Calculated properties

SrNiPdGaSi (P4/nmm) (superlattice with 1/1 periodicity) was studied in HSE06, where its atomic volume equals 18.1 Å^3/atom.

YRhIn2 (Cmcm) was studied in PET-OMat-S (machine-learned potential), where its VRH shear modulus G equals 28.37 GPa, its Young's modulus (Voigt–Reuss–Hill average) equals 76.79 GPa, its highest zone-center phonon frequency of the computed cell equals 173.9 1/cm, its Poisson's ratio (Voigt–Reuss–Hill average) equals 0.353, its isotropic aggregate VP equals 3.969 km/s and its transverse acoustic velocity vT in polycrystalline form equals 1.891 km/s.

Within r2SCAN, Cu3FeSe2S2 (P-42m) (superlattice with 2/2 periodicity) is found to have a Poisson's ratio (Voigt–Reuss–Hill average) of 0.278, an isotropic aggregate VP of 3.666 km/s, a transverse acoustic velocity vT in polycrystalline form of 2.034 km/s and a Debye characteristic temperature from elastic data of 248.7 K.

Nb6GeSb (P-4m2) (superlattice with 2/2 periodicity) was studied in PET-OMat-S (machine-learned potential), where its heat of formation equals -0.27 eV per atom.

MnFeNi4GaSi (P4/mmm) (superlattice with 1/1 periodicity) was studied in HSEsol, where its magnetic moment equals 1.21 μ_B/atom.

Within HISS, CaPd2GeSi (P4/nmm) is found to have a computed band gap of 0.00 eV.

TaNi4Zn (F-43m) was studied in LDA, where its bulk modulus B0 equals 243 GPa.

BaBiN3 (Pm-3m) was studied in r2SCAN+SOC, where its heat of formation equals 0.90 eV per atom.

SrPtSi2Ge (I4mm) was studied in PBEsol, where its bulk modulus B0 equals 101 GPa.

ZnGa2Se2S2 (P-42m) (superlattice with 2/2 periodicity) was studied in r2SCAN, where its heat of formation equals -0.82 eV per atom.

Ag6InSn (Cmmm) (superlattice with 1/1 periodicity) was studied in PBEsol, where its average DOS within approximately ±0.4 eV of the Fermi level equals 0.264 states/eV per atom.

SnGeSe4 (I-4) (superlattice with 3/3 periodicity) was studied in evGW@r2SCAN, where its median optical transition energy equals 6.106 eV.